Ta(HN(CH3)2)(N(CH3)2)2(NH) adsorbed on N-terminated ε-TaN(10-11) by rev-vdW-DF2 => net Bader charge on the adsorbate -0.11 e, work function change on adsorption (one adsorbate per 1.96 nm²) -0.98 eV, highest harmonic wavenumber of the adsorbate 3338 cm-1
atomic O/Ru(0001), clean surface, adsorbate loading of 0.99 per nm² by r²SCAN+rVV10 => net Bader charge on the adsorbate -0.91 e, work function change on adsorption 0.04 eV, magnitude of the adsorbate's Hirshfeld spin moment 0.00 μB